Simulation summary

When NiSnGe [#216] is calculated with r²SCAN, the density is 7.812 g/cm³, the mean distance to the nearest neighbour is 2.584 Å, the mean distance from Sn to its 4 nearest neighbours is 2.584 Å and the mean distance from Ge to its 4 nearest neighbours is 2.584 Å.

When Ni$_{4}$Ag [#71] is calculated with r²SCAN, the density is 9.533 g/cm³, the mean distance to the nearest neighbour is 2.436 Å and the mean distance from Ni to its 12 nearest neighbours is 2.549 Å.

When NaSrP [#216] is calculated with r²SCAN, the density is 2.701 g/cm³, the mean distance to the nearest neighbour is 3.046 Å, the lattice constant a is 7.035 Å and the mean distance from the P site to its 8 nearest neighbours is 3.046 Å.

When Mg2CdZn2O5 [I-4m2] is calculated with r²SCAN, the density is 4.899 g/cm³, the mean distance to the nearest neighbour is 1.995 Å, the lattice constant a is 3.290 Å, the lattice constant c is 23.29 Å and the mean distance from the O site to its 4 nearest neighbours is 2.018 Å.

As measured, YLiO2 (phase not stated) has a density of 4.12 g/cm³. When YLiO$_{2}$ [#166] is calculated with HSE06, the density is 3.558 g/cm³, the mean distance to the nearest neighbour is 1.898 Å, the lattice constant a is 3.464 Å, the lattice constant c is 17.22 Å and the mean distance from the Li site to its 2 nearest neighbours is 1.770 Å.

When Ni$_{4}$NbWAl$_{6}$ [#12] is calculated with r²SCAN, the density is 6.989 g/cm³, the mean distance to the nearest neighbour is 2.551 Å, the lattice constant a is 7.671 Å, the lattice constant b is 7.133 Å, the lattice constant c is 6.155 Å and the β of the conventional cell is 108.2 °.

When NbRuBi [F-43m] is calculated with r²SCAN, the density is 10.82 g/cm³, the mean distance to the nearest neighbour is 2.718 Å, the lattice constant a is 6.277 Å and the mean distance from the Bi site to its 4 nearest neighbours is 2.718 Å.

Experimentally, PbP2O6 (amorphous) has a density of 5 g/cm³ (melt-quenched glass). We ran PBEsol on PbP$_{2}$O$_{6}$ [#12] and found that its density is 4.521 g/cm³, its mean distance to the nearest neighbour is 1.627 Å, its lattice constant a is 11.18 Å, its lattice constant b is 3.850 Å, its lattice constant c is 6.372 Å and its β of the conventional cell is 102.1 °.